Simulation summary

r2SCAN+rVV10 on r2SCAN geometries run on Ru in P6_3/mmc, #194, brittle cleavage along a (0001) sheet of Mn solutes occupying Ru lattice sites, manganese sheet concentration 3.95/nm², equivalent to 1 in every 4 primitive planar cells, neutral supercell, split at an interlayer distance of 2.13 Å (remark: not checked against measurements; r2SCAN probably overstates the clean faces' magnetism) finished: W_sep(with Mn) − W_sep(pure) per Mn atom for rigid cleavage = -0.66 eV, peak cohesive stress in unrelaxed cleavage, approximated by the stress at r2SCAN's peak-stress opening = 39.0 GPa, relative change in peak traction compared with the pure crystal, estimated at the r2SCAN peak opening = -7.2 %
LC-ωPBE-D3(BJ)/SMD//B3LYP-D4 run on Ge(OH)3-SiH3 + HO2⁻ reaction in aqueous solution (Ge–Si bond oxidation, SiGe cluster model), 3 additional explicit water molecules, 1 M etchant, stepwise oxidation (remark: this method missed its lab check) finished: Gibbs free energy of TS3 relative to separated reactants, Ge-O bond formation with O-O cleavage, at 25 °C = 38.0 kJ mol⁻¹
DFT (r2SCAN) run on Co atom inserted into amorphous SnO2, charge +3 e, most stable site in each amorphous cell, cell-averaged (remark: a learned potential made the glass) finished: electrons lost by Co according to Bader charge analysis = 1.59 e, spin moment of the whole cell (N↑ − N↓) = 3 μ_B
LAK ΔSCF on r2SCAN geometries run on amorphous Ga-Zn oxide (Ga:Zn = 5:1), O atom (neighbours Ga at 1.80 Å (which has 4 O), Ga at 1.82 Å (5 O), Zn at 2.09 Å (5 O); 3.04 Å from the defect) at an O vacancy (charge +2; the missing O was bonded to 3 Ga; nearest metals Ga at 2.6 Å, Ga at 2.7 Å, Ga at 2.8 Å, Ga at 3.0 Å and Ga at 3.4 Å) (remark: not checked against measurements; a learned potential made the glass; without the cell's charged background, about 0.2 eV higher per unit of positive charge) finished: O 1s BE shift vs. mean O BE of the defect-free film = -0.54 eV
transition-state theory on r2SCAN+rVV10 run on otherwise H-passivated Ge(001)-2×1 surface, reaction SiH3CH3(g) → SiH3* + CH3* (dissociative adsorption; SiH3 goes to the Sn atom and CH3 to the Ge atom) at neighbouring atoms of two dimers in one row (bare Ge and bare Sn), 2.56 nm² slab cell (remark: this method missed its lab check on barriers) finished: log10 of the gas-surface reaction rate in s⁻¹ per free site at a reactant gas pressure of 1 Torr and 300 °C = -6.5, log10 of the gas-surface reaction rate in s⁻¹ per free site at a reactant gas pressure of 1 Torr and 400 °C = -5.4, log10 of the gas-surface reaction rate in s⁻¹ per free site at a reactant gas pressure of 1 Torr and 500 °C = -4.5, log10[k(300 °C)/s⁻¹], starting from the adsorbed state = 0.0, log10[k(400 °C)/s⁻¹], starting from the adsorbed state = 1.8, log10[k(500 °C)/s⁻¹], starting from the adsorbed state = 3.0
r2SCAN+rVV10 on rescaled rev-vdW-DF2 geometries run on Pd_Si in the outermost plane of the mixed Ru/Si-terminated CsCl-type RuSi(110) surface (remark: the same calculation in rev-vdW-DF2 missed its lab check on pure metals) finished: E_sub (Pd replacing Si, solid Pd and Si as references) = 1.55 eV, segregation energy ΔE_seg referenced to a like site 4.2 Å beneath the surface (negative values favour this site) = -0.94 eV
rev-vdW-DF2//r2SCAN+rVV10 run on α-cristobalite SiO2(101) with 4.9 single silanols per nm², reaction O-Zr(NEtMe)3* + H → O-Zr(NEtMe)2(NMeCHMe)* + H2 (hydrogen abstraction by a radical; following O-H* + Zr(NEtMe)4 → O-Zr(NEtMe)3* + HNEtMe; the grafted Zr is bonded to one O and one OH of the surface), 1.63 nm² cell (remark: not checked against measurements; the saddle may be that of another motion) finished: energy barrier relative to the adsorbed reactants = 0.05 eV, E_TS relative to the separated reactants = -0.13 eV, reverse energy barrier from the product state before desorption = 0.86 eV, overall activation energy (maximum energy increase from any state to any later state, including desorption) = 0.05 eV
DFT (PBEsol) run on Rh in Fm-3m, randomly placed Mg atoms on Rh sites, 12.0 per 100 lattice sites finished: crystallographic density D_x = 11.3 g/cm3, ΔV/V_0 vs. the defect-free crystal with equal site count (uncertainty ≥ 0.5 percentage points) = 2.0 %
G0W0@ωB97X-D3(BJ)//ωB97X-D3(BJ) run on gaseous ZnCl2(OH2), name: aquadichlorozinc finished: binding energy of occupied level 1, counted from the highest, with levels of like energy grouped = 11.2 eV
DFT (r2SCAN) run on amorphous Ga-Zn oxide (Ga:Zn = 1:2), Zn atom (bonded to 5 O; 3.98 Å from the defect) at an O vacancy holding one H (charge -1; as H on metal; the missing O was bonded to 1 Ga and 3 Zn; nearest metals Zn at 1.8 Å, Zn at 1.9 Å, Zn at 1.9 Å, Ga at 2.3 Å and Zn at 3.2 Å) (remark: not checked against measurements; a learned potential made the glass; metals trap two of the electrons, and in HSE06 such forms are almost never as stable as charge +1; without the cell's charged background, about 0.2 eV higher per unit of positive charge; with the core hole its sign may differ) finished: initial-state Zn 1s core-level shift (CLS) from the mean Zn binding energy in the defect-free film = 0.08 eV, initial-state Zn 1s core-level binding energy shift relative to the same atom in the defect-free structure = -0.11 eV
LAK on r2SCAN geometries run on amorphous In-Zn mixed oxide with a molar In-to-Zn ratio of 2:1, O atom (bonded to 2 In and 1 Zn; 3.30 Å from the defect) at interstitial H (charge +1; as a hydroxyl; nearest metals Zn at 2.4 Å, In at 2.6 Å, In at 2.7 Å, In at 2.7 Å and Zn at 3.0 Å) (remark: such values missed their lab check; a learned potential made the glass; includes a lasting rearrangement of the glass; the sign means little, as η is near 1) finished: ¹⁷O quadrupolar coupling constant C_Q = 3.77 MHz
DFT (PBEsol) run on polar orthorhombic (Pca21) Hf0.5Zr0.5O2 with Ca on 6.25% of the cation sites and Ta on 12.5% of the cation sites, stress-free, one quasi-random Hf13Zr13Ta4Ca2O64 cell, uniform polarization reversal through the tetragonal structure (remark: the same calculation in r2SCAN+rVV10 missed its lab check; the tetragonal structure is distorted; real films switch at far lower fields) finished: E_c,int from the path's maximum slope, forward direction = 12.5 MV/cm, intrinsic switching field from the maximum slope of the energy path, backward = 11.5 MV/cm
PBEsol on HSE06 geometries run on ZrHfO4 in Pc, #7, defect pair of Hf-site Ta and Zr-site Y (TaHf–YZr), polar orthorhombic phase, Hf and Zr in alternate (001) planes, charge +1, spin 1/2, about C1 symmetry, nucleus: Zr with 7 O at 1.98 to 2.32 Å, 3.1 Å from the atom with the most spin (remark: a lower, rearranged state exists; the isotropic part is numerically unsure by about 3 MHz; the isotropic part lacks core polarization) finished: ⁹¹Zr Fermi contact term A_iso = 2.66 MHz
DFT (PBEsol) run on diffusion of Ta along the fcc Ir Σ5 (210)[001] symmetric tilt GB (remark: the same calculation in r2SCAN missed its lab check) finished: energy barrier for migration along [001] of the pair formed by Ta on an Ir site and an Ir vacancy = 2.00 eV, energy barrier for migration along [1-20] of the pair formed by Ta on an Ir site and an Ir vacancy = 2.06 eV, tantalum interstitial or interstitialcy migration barrier in the [001] direction = 1.99 eV, tantalum interstitial or interstitialcy migration barrier in the [1-20] direction = 2.47 eV
RPBE//rev-vdW-DF2 run on CH2NH* → CH2N* + H* on Co/Si-terminated CoSi2(110) (remark: not checked against measurements) finished: ΔE_rxn (species adsorbed separately) = 0.43 eV
LAK on r2SCAN geometries run on amorphous Ga-Zn oxide (Ga:Zn = 1:1), Ga atom (with a share of the trapped electrons; neighbours O at 1.85, 1.92 and 1.94 Å; nearest metal Zn at 2.43 Å; 1.47 Å from the defect) at an O vacancy with one H 2.8 Å away (charge -1; as H on metal; the missing O was bonded to 2 Ga and 1 Zn; the metals nearest to the vacant site are Ga at 1.5 Å, Zn at 1.9 Å, Ga at 2.1 Å, Zn at 3.3 Å and Ga at 3.4 Å) (remark: such values missed their lab check; a learned potential made the glass; metals trap two of the electrons) finished: ⁷¹Ga C_Q = 23.0 MHz, quadrupole asymmetry parameter η = 0.81